At the DFT-r2SCAN level, a Rh$_{\mathrm{i}}$ center in β-silicon nitride (q = -1) (remark: such values missed their lab check) shows an initial-state N 1s binding-energy shift from the perfect crystal (one atom 2.4 Å from the defect's centre, the lower in value of 2 sorts there) of -0.15 eV, an initial-state N 1s binding-energy shift from the perfect crystal (one atom 2.4 Å from the defect's centre, the higher in value of 2 sorts there) of 0.05 eV, an initial-state N 1s binding-energy shift from the perfect crystal (one atom 2.5 Å from the defect's centre) of -0.07 eV, an initial-state N 1s binding-energy shift from the perfect crystal (mean over 2 atoms 2.9 Å from the defect's centre, the lower in value of 2 sorts there) of -0.65 eV, an initial-state N 1s binding-energy shift from the perfect crystal (mean over 2 atoms 2.9 Å from the defect's centre, the higher in value of 2 sorts there) of -0.52 eV and an initial-state N 1s binding-energy shift from the perfect crystal (mean over 2 atoms 3.0 Å from the defect's centre) of -0.42 eV.